2H-aluminum nitride, Ge_Al–V_N, charge +1, spin 1/2, about Cs symmetry, nucleus: Al with 3 N at 1.86 to 1.87 Å, 3.14 Å from the atom with the most spin by PBEsol on HSE06 geometries (remark: the isotropic part lacks core polarization) -> isotropic component of the aluminum-27 hyperfine interaction 78.6 MHz, ²⁷Al anisotropic hyperfine constant b (A∥ = a + 2b) 8.48 MHz
sapphire (alumina), F_O–Hf_Al, charge -1, spin 1/2, about C1 symmetry, nucleus: Al with 1 F at 1.76 Å and 5 O at 1.93 to 2.01 Å, 3.01 Å from the atom with the most spin by DD-PBE0 on HSE06 geometries (remark: the isotropic part lacks core polarization) -> isotropic component of the aluminum-27 hyperfine interaction 65.3 MHz, ²⁷Al anisotropic hyperfine constant b (A∥ = a + 2b) 6.01 MHz